RPBE + transition-state theory with a kT/h prefactor predicts that a Si dangling bond (backed by three O) near the interface of SiO2 on the polar faces of 4H-SiC (4.6 Å into the amorphous SiO2 from interface 1, the Si face, (0001), of 4H-SiC against SiO2, total charge 0, reaction: Si-H + H2S → Si-SH + H2) (remark: one path at one site in one model; an end point may not be fully relaxed; the path dips below its end; the products have a lower arrangement; not checked against measurements) has a log10 k_−1 (k_−1 in s⁻¹, reverse step, ZPE-corrected) at 125 °C of -13.4 and a log10 k_−1 (k_−1 in s⁻¹, reverse step, ZPE-corrected) at 400 °C of -2.4.
RPBE + transition-state theory with a kT/h prefactor predicts that a Si dangling bond (backed by two Si and one Ge, a centre of the Pb family) near the interface of SiO$_{2}$ on pseudomorphic Si$_{0.5}$Ge$_{0.5}$(001) with the in-plane lattice constant of Si (0.9 Å into the Si0.5Ge0.5 from interface 1, total charge 0, reaction: Si-H + HF → Si-F + H2) (remark: one path at one site in one model; the products have a lower arrangement; not checked against measurements) has a log10 k_−1 (k_−1 in s⁻¹, reverse step, ZPE-corrected) at 125 °C of -9.8 and a log10 k_−1 (k_−1 in s⁻¹, reverse step, ZPE-corrected) at 400 °C of -0.3.